{"compound": "F-43m BAs with [C_As] = 2.3×10²¹ cm⁻³ (6.25% of As sites)", "system": "periodic neutral impurities, r2SCAN lattice of the undoped host, spin-orbit coupling neglected", "method": "HSE06 on r2SCAN geometries", "remark": "this method missed its lab check", "calculated Δ(EC − EV) of the pristine host with the same density p of jellium-compensated holes [eV]": -0.035, "Drude effective mass of the pure host with as many valence-band holes on a homogeneous negative background [m_0]": 0.374, "ħω_p (unscreened, undoped host with jellium background, equal hole density) [eV]": 2.90}
{"compound": "Te-site-doped CdTe (F-43m) with 9.0×10²⁰ As atoms per cm³ (6.25% of that sublattice)", "system": "ordered neutral dopants, r2SCAN+rVV10 lattice parameters of the pristine host, spin-orbit coupling neglected", "method": "LAK on r2SCAN geometries", "remark": "the same calculation in HSE06 missed its lab check", "calculated Δ(EC − EV) of the pristine host with the same density p of jellium-compensated holes [eV]": 0.014, "optical bandgap increase of the undoped host with as many holes in a homogeneous neutralizing background [eV]": 0.385, "Drude effective mass of the pure host with as many valence-band holes on a homogeneous negative background [m_0]": 0.649, "ħω_p (unscreened, undoped host with jellium background, equal hole density) [eV]": 1.39}
{"compound": "BP (F-43m) with Ge on 6.25% of the P sites (2.7×10²¹ cm⁻³)", "system": "periodic array of neutral dopants, at the undoped r2SCAN lattice, no spin-orbit coupling", "method": "DFT-r2SCAN", "remark": "the same calculation in HSE06 missed its lab check", "calculated Δ(EC − EV) of the pristine host with the same density p of jellium-compensated holes [eV]": 0.039, "Drude effective mass of the pure host with as many valence-band holes on a homogeneous negative background [m_0]": 0.448, "ħω_p (unscreened, undoped host with jellium background, equal hole density) [eV]": 2.87}
{"compound": "Ga-site-doped GaP (F-43m) with 7.7×10²⁰ Si atoms per cm³ (3.12% of that sublattice)", "system": "periodic neutral impurities, r2SCAN lattice of the undoped host, spin-orbit coupling neglected", "method": "LAK on r2SCAN geometries", "remark": "the same calculation in HSE06 missed its lab check", "calculated shift in band-gap energy when the undoped host is given as many electrons, balanced by a uniform positive background charge [eV]": 0.000}